Computed values

Al2PdLa8 (No. 12) by r²SCAN => width of the hyperbolic frequency range 0.00 eV, interband ε2 averaged over 800–2500 nm 51
Zn3Pt2Ge2 (No. 194) by r²SCAN => width of the hyperbolic frequency range 0.00 eV, interband ε2 averaged over 800–2500 nm 36
Mo6V5Ti (No. 71) by r²SCAN => width of the hyperbolic frequency range 0.00 eV, interband ε2 averaged over 800–2500 nm 36
AcAu3Si (I4mm) by r²SCAN => width of the hyperbolic frequency range 0.00 eV, interband ε2 averaged over 800–2500 nm 32
Ag2Au2Ga3 (C2/m) by r²SCAN => width of the hyperbolic frequency range 0.00 eV, interband ε2 averaged over 800–2500 nm 50
W2MnFe3 (P63/mmc) by r²SCAN => width of the hyperbolic frequency range 0.00 eV, interband ε2 averaged over 800–2500 nm 55
Au4BaGe3 (No. 123) by r²SCAN => width of the hyperbolic frequency range 0.00 eV, interband ε2 averaged over 800–2500 nm 27
Ni2Mg3Sc2 (No. 65) by r²SCAN => width of the hyperbolic frequency range 0.00 eV, interband ε2 averaged over 800–2500 nm 42
Mg3In12Sn (P4/mmm) by r²SCAN => width of the hyperbolic frequency range 0.00 eV, interband ε2 averaged over 800–2500 nm 99
Rh6ZrSc (No. 194) by r²SCAN => width of the hyperbolic frequency range 0.00 eV, interband ε2 averaged over 800–2500 nm 68
Ir2RuSc3 (No. 164) by r²SCAN => width of the hyperbolic frequency range 0.00 eV, interband ε2 averaged over 800–2500 nm 22
Ni4TmP2 (No. 136) by r²SCAN => width of the hyperbolic frequency range 0.00 eV, interband ε2 averaged over 800–2500 nm 41